PBEsol run on Sn5Ge3Si4 (Pm) finished: N(E) within ~0.4 eV of E_F = 0.127 states/eV per atom